Computed values

[LAK on r2SCAN geometries] amorphous In-Ga-Zn-O (In:Ga:Zn = 2:3:1), O atom (bonded to 1 In and 2 Ga; 2.76 Å from the defect) at an O vacancy holding one H (charge +1; as H on metal; the missing O was bonded to 2 Ga and 1 Zn; nearest metals Ga at 1.7 Å, Zn at 2.2 Å, Ga at 2.2 Å, Zn at 2.8 Å and Ga at 3.2 Å) (remark: such values missed their lab check; a learned potential made the glass; includes a lasting rearrangement of the glass): ¹⁷O QCC (C_Q) = 4.64 MHz
[binary-encounter-Bethe (BEB) theory on G0W0 levels//ωB97X-D3(BJ)] gaseous SbFBr, name: bromofluoroantimony (remark: not checked against measurements): total electron ionization cross section at 70 eV = 9.60 Å², total electron ionization cross section at 100 eV = 9.14 Å², total electron ionization cross section at 200 eV = 7.08 Å², total electron ionization cross section at 500 eV = 4.10 Å², total electron ionization cross section at 1000 eV = 2.47 Å²
[DFT-r2SCAN] amorphous ternary oxide containing gallium and zinc in a mole ratio of 1 to 5, O atom (bonded to 4 Zn; 2.69 Å from the defect) at an O vacancy holding one H (charge +1; as H on metal; the missing O was bonded to 5 Zn; nearest metals Zn at 2.1 Å, Zn at 2.1 Å, Zn at 2.4 Å, Zn at 2.4 Å and Zn at 2.8 Å) (remark: not checked against measurements; a learned potential made the glass; without the cell's charged background, about 0.2 eV higher per unit of positive charge; with the core hole its sign may differ): initial-state O 1s core-level shift (CLS) from the mean O binding energy in the defect-free film = 0.21 eV, defect-induced initial-state shift in the O 1s binding energy of the same atom = 0.34 eV
[rev-vdW-DF2] transition state for C penetration into the Al-terminated Al3Ta(110) surface, 1.4 C atoms/nm², between its most stable site on the surface and that up to 2.15 Å deep: height h of C above the top atoms of the bare surface = -1.78 Å, C–Al nearest-neighbour distance = 1.90 Å, AIM atomic charge q_C = -2.72 e
[HSE06 + one-dimensional multiphonon theory] monoclinic ZnGaInO4 [P2/m], Li–Sn defect pair (Li_Zn–Sn_Ga), with its cations ordered, net spin 1 μB at charge +1 and 0 μB at charge 0 (remark: the carrier changes its orbital on the way; other routes probably dominate; such values missed their lab check badly, and real capture can be far faster): direct NMP electron capture cross section, 300 K, charge state +1 = 1.9e-22 cm², direct NMP electron capture cross section, 150 K, charge state +1 = 7.4e-24 cm², direct NMP electron capture cross section, 450 K, charge state +1 = 2.4e-21 cm², electron capture coefficient Cn at 300 K by direct multiphonon capture, initial charge state +1 = 4.5e-15 cm³/s, activation energy of the electron capture cross-section near 300 K, charge state +1 = 0.16 eV
[r2SCAN + one-dimensional multiphonon theory with HSE06 coupling] anatase TiO2, Zn substitutional on Ti (Zn_Ti), net spin 1 μB at charge +1 and 0 μB at charge 0 (remark: the same atoms are lower as another defect; other routes probably dominate; such values missed their lab check badly, and real capture can be far faster): direct NMP electron capture cross section, 300 K, charge state +1 = 3.5e-22 cm²
[HSE06 ΔSCF on r2SCAN geometries] amorphous In-Ga-Zn-O (In:Ga:Zn = 1:1:2), metal atom (of those within 4 Å) whose 1s level changes most at interstitial H (charge +1) (remark: not checked against measurements; a learned potential made the glass; without the cell's charged background, about 0.2 eV higher per unit of positive charge; some sites include a lasting rearrangement of the glass): mean Zn 2p core-level binding-energy shift over 17 Zn sites (relative to the Zn mean in the defect-free film) = 0.23 eV, Zn 2p XPS binding-energy shift from the element's average in the defect-free film (lowest of 17 sites occupied by Zn) = -0.28 eV, highest zinc 2p binding-energy shift among the 17 sites occupied by zinc, with that element's mean in the defect-free film taken as zero = 0.63 eV
[LAK on r2SCAN geometries] amorphous In-Ga-Zn oxide (In:Ga:Zn = 3:2:1), In atom (bonded to 4 O at 2.04 to 2.12 Å), defect-free, quenched sample 5 (remark: such values missed their lab check, which had only other elements; a learned potential made the glass): ¹¹⁵In quadrupolar coupling constant C_Q = -238 MHz
[optB88-vdW//rev-vdW-DF2] reaction NiCp2* → Ni(Cp)* + (Cp)* on Ni/Si-terminated NiSi(111) precovered with 3.9 I per nm², 1.54 nm² cell (remark: the same calculation in rev-vdW-DF2 missed its lab check on clean surfaces' barriers; the layer rearranges into a higher form than its reference, and a lower one may exist; any barrier to entering the layer is left out; DFT didn't follow the whole path): TS energy vs. gas-phase reactant = -0.32 eV
[DFT-HSE06] beta-Si3N4, Tc substitutional on Si (Tc_Si), charge +2, spin 1/2, about Cs symmetry, nucleus: N with 2 Si at 1.78 to 1.79 Å and 1 Tc at 1.83 Å, 1.83 Å from the atom with the most spin: Np↑ − Np↓ in the atom's PAW sphere = -0.007 electrons
[r2SCAN on r2SCAN+rVV10 geometries] (0001) face of hexagonal-phase La2O3 after hydroxylation, with OH at an areal density of 10.0 nm⁻², surface O atom (bonded to H and 2 La, and to Ta of the adsorbate; donating an H bond to O; 0.1 Å below the adsorbate-free surface's top heavy atom) beside the adsorbed product of the step O-H* + O-Ta(NMe2)4* → (O)2Ta(NMe2)3* + HNMe2 (earlier: Ta(NMe2)5 binds at O-H and loses NMe2 as HNMe2), coverage 0.83 per nm² (remark: one of several forms of this termination; the surface is metastable, as it has a lower form; the product may have lower forms): ground-state Bader charge of O = -1.34 e
[HSE06+rVV10 on r2SCAN+rVV10 geometries] one Sc atom on suspended single-layer 1H-MoSe2 with two vertically aligned Se vacancies, one per face, where it lands, in a periodic sheet of 79 atoms: highest occupied eigenvalue aligned to the electrostatic vacuum potential on the atom's side = -5.10 eV, bottom empty electronic level, measured from the vacuum level on the side where the atom sits = -3.90 eV